Computed values

Task: estimate the G0W0@r2SCAN (with r2SCAN's spin-orbit coupling added) result for Rb4InHfZr2SbO12 in P3m1.
Answer: calculated E$_{g}$^dir (G0W0+SOC) 5.33 eV and calculated G0W0+SOC direct–fundamental gap difference 0.00 eV

Task: estimate the G0W0@r2SCAN (with r2SCAN's spin-orbit coupling added) result for Mg3W4Se4S4Cl6 in P-3.
Answer: calculated E$_{g}$^dir (G0W0+SOC) 1.86 eV and calculated G0W0+SOC direct–fundamental gap difference 0.13 eV

Q: What does G0W0@r2SCAN (with r2SCAN's spin-orbit coupling added) give for Bi2 Ca2 O7 in Pnma, orthorhombic?
A: The calculated E$_{g}$^dir (G0W0+SOC) is 2.26 eV and the calculated G0W0+SOC direct–fundamental gap difference is 0.03 eV.

Q: What does G0W0@r2SCAN (with r2SCAN's spin-orbit coupling added) give for Ca1 Pb1 S2 in Fd$\bar{3}$m, cubic?
A: The calculated E$_{g}$^dir (G0W0+SOC) is 2.81 eV and the calculated G0W0+SOC direct–fundamental gap difference is 0.00 eV.

Q: What does G0W0@r2SCAN (with r2SCAN's spin-orbit coupling added) give for Be1 Bi1 H1 Sr1 in R$\bar{3}$m, rhombohedral?
A: The calculated E$_{g}$^dir (G0W0+SOC) is 1.30 eV and the calculated G0W0+SOC direct–fundamental gap difference is 0.41 eV.

Q: What does G0W0@r2SCAN (with r2SCAN's spin-orbit coupling added) give for Ag1 Al1 Be2 Te4 in I$\bar{4}$, tetragonal?
A: The calculated E$_{g}$^dir (G0W0+SOC) is 2.57 eV and the calculated G0W0+SOC direct–fundamental gap difference is 0.02 eV.

Task: estimate the G0W0@r2SCAN (with r2SCAN's spin-orbit coupling added) result for Cd4Zn4S7 in F-43m.
Answer: calculated E$_{g}$^dir (G0W0+SOC) 2.41 eV and calculated G0W0+SOC direct–fundamental gap difference 0.14 eV

Q: What does G0W0@r2SCAN (with r2SCAN's spin-orbit coupling added) give for Hf1 Mg1 Si2 Te6 in R3, rhombohedral?
A: The calculated E$_{g}$^dir (G0W0+SOC) is 2.14 eV and the calculated G0W0+SOC direct–fundamental gap difference is 0.37 eV.

Task: estimate the G0W0@r2SCAN result for lithium aluminate in I$\bar{4}$2d, tetragonal.
Answer: calculated E$_{g}$^dir (G0W0+SOC) 8.76 eV and calculated G0W0+SOC direct–fundamental gap difference 0.18 eV

Q: What does G0W0@r2SCAN (with r2SCAN's spin-orbit coupling added) give for K6Li5TlBa5Zn6GeF36 in Cm?
A: The calculated E$_{g}$^dir (G0W0+SOC) is 6.96 eV and the calculated G0W0+SOC direct–fundamental gap difference is 0.02 eV.

Task: estimate the G0W0@r2SCAN (with r2SCAN's spin-orbit coupling added) result for As4 Ga2 Mg1 Sn1 in I$\bar{4}$2m, tetragonal.
Answer: calculated E$_{g}$^dir (G0W0+SOC) 1.20 eV and calculated G0W0+SOC direct–fundamental gap difference 0.00 eV

Q: What does G0W0@r2SCAN (with r2SCAN's spin-orbit coupling added) give for Ca3 Ge1 S2 Se2 in Cm, monoclinic?
A: The calculated E$_{g}$^dir (G0W0+SOC) is 1.70 eV and the calculated G0W0+SOC direct–fundamental gap difference is 0.00 eV.

Task: estimate the G0W0@r2SCAN (with r2SCAN's spin-orbit coupling added) result for In3 P4 Sc1 in P6$_{3}$mc, hexagonal.
Answer: calculated E$_{g}$^dir (G0W0+SOC) 2.41 eV and calculated G0W0+SOC direct–fundamental gap difference 0.00 eV

Task: estimate the G0W0@r2SCAN (with r2SCAN's spin-orbit coupling added) result for In5 O18 Sc3 Sn2 Zn2 in P$\bar{1}$, triclinic.
Answer: calculated E$_{g}$^dir (G0W0+SOC) 3.85 eV and calculated G0W0+SOC direct–fundamental gap difference 0.05 eV

Task: estimate the G0W0@r2SCAN (with r2SCAN's spin-orbit coupling added) result for Mo1 Pt2 S16 W3 Zn2 in Cmm2, orthorhombic.
Answer: calculated E$_{g}$^dir (G0W0+SOC) 2.17 eV and calculated G0W0+SOC direct–fundamental gap difference 0.03 eV

Task: estimate the G0W0@r2SCAN (with r2SCAN's spin-orbit coupling added) result for Cl2 Lu4 O10 S1 Zr3 in Pm, monoclinic.
Answer: calculated E$_{g}$^dir (G0W0+SOC) 5.18 eV and calculated G0W0+SOC direct–fundamental gap difference 0.00 eV

Task: estimate the G0W0@r2SCAN (with r2SCAN's spin-orbit coupling added) result for yttrium pyrogermanate in P4$_{1}$2$_{1}$2, tetragonal.
Answer: calculated E$_{g}$^dir (G0W0+SOC) 6.70 eV and calculated G0W0+SOC direct–fundamental gap difference 0.00 eV

Task: estimate the G0W0@r2SCAN (with r2SCAN's spin-orbit coupling added) result for In1 O3 Sb1 in Pnma, orthorhombic.
Answer: calculated E$_{g}$^dir (G0W0+SOC) 3.82 eV and calculated G0W0+SOC direct–fundamental gap difference 0.09 eV

Task: estimate the G0W0@r2SCAN (with r2SCAN's spin-orbit coupling added) result for LiScHf4Zr15O39 in P1.
Answer: calculated E$_{g}$^dir (G0W0+SOC) 2.70 eV and calculated G0W0+SOC direct–fundamental gap difference 0.00 eV

Q: What does G0W0@r2SCAN (with r2SCAN's spin-orbit coupling added) give for Nb2Te3SeI4 in P1?
A: The calculated E$_{g}$^dir (G0W0+SOC) is 1.53 eV and the calculated G0W0+SOC direct–fundamental gap difference is 0.06 eV.

Q: What does G0W0@r2SCAN (with r2SCAN's spin-orbit coupling added) give for silver plumbite in C2/c, monoclinic?
A: The calculated E$_{g}$^dir (G0W0+SOC) is 2.44 eV and the calculated G0W0+SOC direct–fundamental gap difference is 0.39 eV.

Task: estimate the G0W0@r2SCAN (with r2SCAN's spin-orbit coupling added) result for Hg3Zn2Be5Te10 in C222.
Answer: calculated E$_{g}$^dir (G0W0+SOC) 2.10 eV and calculated G0W0+SOC direct–fundamental gap difference 0.05 eV

Task: estimate the G0W0@r2SCAN (with r2SCAN's spin-orbit coupling added) result for As2 Ge1 O7 in P2$_{1}$, monoclinic.
Answer: calculated E$_{g}$^dir (G0W0+SOC) 5.94 eV and calculated G0W0+SOC direct–fundamental gap difference 0.00 eV

Q: What does G0W0@r2SCAN (with r2SCAN's spin-orbit coupling added) give for Bi1 F1 O3 S1 in P2$_{1}$/m, monoclinic?
A: The calculated E$_{g}$^dir (G0W0+SOC) is 5.08 eV and the calculated G0W0+SOC direct–fundamental gap difference is 0.09 eV.